According to r2SCAN+rVV10, a gain peak (mostly the O-H stretch of hydrogen-bonded OH bonded to Si) in the infrared difference spectrum (after less before, reacting groups only, field normal to the surface, 20 cm-1 line width) of the step O-H* + O-MoCl4* → (O)2MoCl3* + HCl (earlier: MoCl5 binds at O-H and loses Cl as HCl) on a-SiO2 with 4.1 surface OH sites per nm² (cell area 1.5 nm²) (remark: such values missed their lab check in r2SCAN+rVV10; one small patch, and a learned potential made the glass; the product may have lower forms) has a vibrational frequency in the harmonic approximation of 3509 cm^-1.
At the rev-vdW-DF2 level, the band of the Si-H stretch of SiH bonded to three Si (3 modes per cell) at the reacting site after the step BH3(g) → BH2* + H* (at two bonded surface atoms (bare Si and bare Si)) on H-terminated Si(110) (apart from the reaction site) (cell area 1.3 nm²) (remark: the product may have lower forms) shows a harmonic vibrational frequency (intensity-weighted average) of 2082 cm^-1.
According to r2SCAN+rVV10, the band of the antisymmetric N-H stretch of weakly hydrogen-bonded NH2 bonded to Al (3 modes per cell) at the reacting site after the step N-H* + HfCl4 → N-HfCl3* + HCl on NH2/H-terminated AlN(10-10) (one NH2 on each surface Al, one H on each surface N) (cell area 0.9 nm²) (remark: noisy force constants; the product may have lower forms) has a harmonic vibrational frequency (intensity-weighted average) of 3551 cm^-1 and a harmonic band position after H → D exchange of 2612 cm^-1.
According to ωB97X-D3(BJ), gaseous SbOF⁺ (doublet, cation of: fluorooxoantimony) has a harmonic frequency 1 of 3 (lowest to highest) of 202 cm^-1, a harmonic frequency 2 of 3 (lowest to highest) of 706 cm^-1 and a harmonic frequency 3 of 3 (lowest to highest) of 736 cm^-1.
At the PBEsol level, the band of the C-H stretch of CH bonded to two C and Hf (the lower in wavenumber of 2 such; one mode per cell) at the reacting site after the step O-H* + Hf(MeCp)2Me(OMe) → O-Hf(MeCp)2(OMe)* + CH4 on hydroxylated α-Al2O3(0001) surface with 15.3 bridging OH groups per nm² (cell area 1.4 nm²) (remark: such values missed their lab check in r2SCAN+rVV10; the product may have lower forms) shows a vibrational frequency in the harmonic approximation of 3039 cm^-1.
At the rev-vdW-DF2 level, the band of the Si-N stretch of NH2 bonded to Si (mixed with the motion of the slab's own bonds; one mode per cell) at the reacting site before the step N-H* + SiH2I2 → N-SiH2I* + HI on β-phase Si3N4 (0001) surface with areal densities of 6.0 NH2/nm² and 6.0 NH/nm² (cell area 1.5 nm²) (remark: such values missed their lab check in r2SCAN+rVV10) shows a vibrational frequency in the harmonic approximation of 815 cm^-1.
At the ωB97X-D3(BJ) level, gaseous SeHF⁻ (doublet, anion of: fluorohydridoselenium) shows a harmonic frequency 1 of 3 (lowest to highest) of 261 cm^-1, a harmonic frequency 2 of 3 (lowest to highest) of 444 cm^-1 and a harmonic frequency 3 of 3 (lowest to highest) of 2485 cm^-1.
At the RPBE at r2SCAN's lattice level, substitutional C on the O site next to substitutional C on the O site in β-Ga2O3 (charge -2, at a 3-fold site of O, Ci but nearly C2h symmetry, local vibrational mode: the 3rd highest of 3, shared by the defect's C and C) (remark: its lab check passed, but had no case like this; may lie within the host's longitudinal optical band) shows a vibrational frequency in the harmonic approximation of 814 cm^-1.
According to PBEsol at r2SCAN's lattice, substitutional Ti on the Hf site next to substitutional C on the O site in m-HfO2 (charge +4, at a 3-fold site of O, C1 symmetry, local vibrational mode: the highest of 3, mainly a stretch of O-C) (remark: its lab check passed, but had no case like this) has a vibrational frequency in the harmonic approximation of 1325 cm^-1.
At the RPBE at r2SCAN's lattice level, interstitial C in zinc blende SiGe (an ordered alloy, charge 0, C2v symmetry, local vibrational mode: the 2nd highest of 3, mainly a stretch of Ge-C) shows an ω_harm (64-site cell, 1 k-point) of 737 cm^-1.
At the HSE06 at r2SCAN's lattice level, substitutional Si on the Hf site next to substitutional C on the O site in HfZrO4 in No. 7 (polar orthorhombic phase, Hf and Zr in alternate (001) planes, charge +4, at a 4-fold site of O, C1 symmetry, local vibrational mode: the 3rd highest of 5, mainly a stretch of O-Si) (remark: its lab check passed, but had no case like this) shows a vibrational frequency in the harmonic approximation of 909 cm^-1.
According to r2SCAN, interstitial H next to substitutional vanadium on the Si site in 4H-SiC (4H polytype, charge 0, Cs symmetry, local vibrational mode: the highest of 3, mainly a stretch of C-H) (remark: rough, as the stretch pulls hard on its neighbours) has a vibrational frequency in the harmonic approximation of 2833 cm^-1, an ω_harm (defect H → D) of 2072 cm^-1 and a harmonic frequency with ¹³C replacing one ¹²C atom 1.11 Å from the defect's H of 2826 cm^-1.